Calculated properties

Within DFT-r2SCAN, an intermetallic Lu3Ag2Zn2(110) slab (I4/mmm) is found to have an electron work function of 3.92 eV.
an intermetallic Pt2AgCd(10-14) slab (R-3m) was studied in r2SCAN+rVV10, where its electron work function equals 4.71 eV.
Within DFT-r2SCAN, the (0001) surface of HfTi2C2 (P-3m1) is found to have an electron work function of 4.51 eV.
Within DFT-r2SCAN, an intermetallic MnNi2In2(0001) slab (P-3m1) is found to have an electron work function of 4.17 eV.
The (103) surface plane of iron cobalt silicide (FeCo2Si3) (P212121) was studied in DFT-r2SCAN, where its electron work function equals 5.05 eV.
Within DFT-r2SCAN, the (211) surface plane of scandium indium germanide (Sc2InGe2) (P4/mbm) is found to have an electron work function of 4.14 eV.
Within DFT-r2SCAN, an intermetallic LiCuAl(101) slab (Imma) is found to have an electron work function of 3.81 eV.
a LaB2C2(112) slab (P4/mbm) was studied in r2SCAN+rVV10, where its electron work function equals 2.26 eV.
The (20-1) surface plane of lithium molybdenum boride (LiMo3B8) (C2/m) was studied in DFT-r2SCAN, where its electron work function equals 4.37 eV.
an intermetallic Os2WAl(110) slab (Fm-3m) was studied in r2SCAN+rVV10, where its electron work function equals 5.16 eV.
Within DFT-r2SCAN, a full-Heusler AlHfRu2(110) slab is found to have an electron work function of 4.47 eV.
Within DFT-r2SCAN, the (3-2-12) surface of Y6Pt7Cu (R-3) is found to have an electron work function of 3.48 eV.